First-principles data

Sn2S3Te (P3m1), Sb substituting for Te, 1 in 4 | r2SCAN+D3(BJ) | DOS within ~0.4 eV of E_F: 0.233 states/eV per atom
beta-MoB(100) (Cmcm, No. 63), film 6.3 angstroms in thickness | DFT-HSE06 | calculated band gap E_g: 0.00 eV [experiment: bulk MoB (β, Cmcm): band gap 0 eV (metallic, no gap)]
Mo₅W₄Zr(101) (P4/mmm, No. 123), film 6.2 angstroms in thickness | DFT-HSE06 (remark: doubtful) | DOS within ~0.2 eV of E_F: 0.573 states/eV per atom
Ni₂TiHf₃Si₄ (Amm2, No. 38) | DFT-PBEsol | E_f: -0.83 eV atom⁻¹
PuOBr (P4/nmm, No. 129) | HSEsol (remark: doubtful) | calculated band gap E_g: 1.51 eV
BiIn₂NaI₆ (R3, No. 146) | DFT (LDA) | E_f: -0.86 eV atom⁻¹
SnVO₂(112̄0) (R3̄m, No. 166), film 9.1 angstroms in thickness | DFT-r2SCAN | avg. NN distance r_NN: 1.999 angstrom | separation of the film's two opposite outermost atomic planes: 8.149 angstrom | shortest interatomic distance: 1.789 angstrom
Ca3Au9Sn2 (C2/m) | DFT-r2SCAN | E_f: -0.53 eV atom⁻¹
VTiZr₂Te₈ (C2/m, No. 12) | MN15-L | DOS within ~0.4 eV of E_F: 0.430 states/eV per atom | spin polarisation near the Fermi level: 40.41 % | maximum site-projected spin moment: 2.168 μ_B
Fe₃O₄ (Amm2, No. 38), Re substituting for Fe (site 1 of 2), 1 out of 18 | DFT-HSE06 (remark: doubtful: it includes the strain energy of another functional's geometry) | substitution energy E_sub: 1.91 eV
IrFe₄Cr (F4̄3m, No. 216), Rh substituting for Ir, 1 out of 4 | DFT-PBEsol (remark: doubtful) | substitution energy E_sub: 0.22 eV
Nb3Ge2 (P4/mbm), (100) surface, 13.6 Å film | DFT-r2SCAN | surface energy σ: 2.21 J m-2
2H beta-GaSe, B substituting for Ga, 1 out of 16 | r2SCAN+D3(BJ) | substitution energy E_sub: 1.83 eV
CdCaBaAs₂(110) (Cmc2₁, No. 36), film 8.6 angstroms in thickness | DFT-PBEsol | surface energy σ: 0.88 J m-2
SbPbF₇ (P1̄, No. 2) | r2SCAN+rVV10 | a-axis length: 4.682 angstrom | b: 7.350 angstrom | c: 7.564 angstrom
Na₆AsBi (P6̄m2, No. 187) | PET-MAD-S 1.6 (machine-learned potential) | lowest optical-branch frequency at the BZ center (negative for an imaginary mode): 42.40 1/cm
HPN₂ (P2₁2₁2₁, No. 19) | DFT-r2SCAN | E_f: -0.48 eV atom⁻¹
BaNi4O8 (R-3m), Co substituting for Ni (site 1 of 2), 6.25% Co | DFT-PBEsol | DOS within ~0.4 eV of E_F: 0.642 states/eV per atom | spin polarisation near the Fermi level: 50.13 % | total magnetic moment per cell: 6.926 μ_B | maximum site-projected spin moment: 0.720 μ_B
Mo2C (Pbcn), (110) surface, 3.7 Å film | DFT-HSE06 (remark: doubtful: it includes the strain energy of another functional's geometry) | surface energy σ: 3.06 J m-2
TiLaO₃(001) (C2/m, No. 12), film 11.7 angstroms in thickness | DFT-r2SCAN | avg. NN distance r_NN: 1.978 angstrom | separation of the film's two opposite outermost atomic planes: 9.700 angstrom | shortest interatomic distance: 1.775 angstrom
CoFeMn₂(112̄0) (R3m, No. 160), film 7.3 angstroms in thickness | DFT-r2SCAN (remark: doubtful) | work function Φ: 3.90 eV
Pt₂Sn₂S₇Te (Cm, No. 8) | DFT (LDA) | calculated largest gap near E_F: 0.405 eV | calculated E_LUMO − E_HOMO: 0.405 eV
PbSn5Te6 (C2/m), (010) surface, 20.1 Å film | HSEsol | calculated band gap E_g: 0.33 eV
AuNi₃O (Pm3̄m, No. 221), Cl substituting for O, 1 out of 7 | DFT-PBEsol | substitution energy E_sub: 2.60 eV
CaIrP, (100) film, about 8 Å thick (on the ordered crystal's own axes), with Sr for the outermost Ca | HISS | calculated band gap E_g: 0.00 eV
ZnRuMn₂N (P4/mmm, No. 123), neutral vacant Ru site, simulation box of 40 atoms | DFT-PBEsol | DOS within ~0.4 eV of E_F: 0.687 states/eV per atom | total magnetic moment per cell: 0.000 μ_B | maximum site-projected spin moment: 2.103 μ_B
La3CuO6 (Cmc21), neutral La interstitial, 40-atom cell | r2SCAN+rVV10 | calculated largest gap near E_F: 2.089 eV | calculated E_LUMO − E_HOMO: 0.571 eV
Hf2Ni2GaBi (I-42d) | HSE03 | calculated band gap E_g: 0.33 eV
PtSrBaO₃(100) (C2/m, No. 12), film 12.9 angstroms in thickness | DFT-PBEsol | VBM depth below vacuum: 2.14 eV
Ba2Ru2AsP (Imma) | DFT-HSE06 | E_f: -0.92 eV atom⁻¹
CsCl-type CaPd (Pm-3m) | DFT-PBEsol | DOS within ~0.2 eV of E_F: 0.397 states/eV per atom
Y₂MgN (P6₃/mmc, No. 194) | r2SCAN+D3(BJ) | DOS within ~0.4 eV of E_F: 0.820 states/eV per atom